Within a mean-field microkinetic model on rev-vdW-DF2 (worse than guessing on published processes), the Ru(dmpd)2/purge/O3/purge cycle for thermal ALD of Ru on Ru(10-11) (doses: 10 Pa for 2 s then 100 Pa for 10 s, with 5 s purges, dmpd: 2,4-dimethylpentadienyl) (remark: this model missed its lab check; the model has no sink for the precursor's carbon, so any that stays limits growth; saturation is unsure, as dense layers rebuild the surface; self-limited growth) is found to have a net growth per cycle (GPC) of Ru at 200 °C of 1.2 atoms/nm², a net growth per cycle (GPC) of Ru at 300 °C of 0.96 atoms/nm² and a net growth per cycle (GPC) of Ru at 400 °C of 1.1 atoms/nm².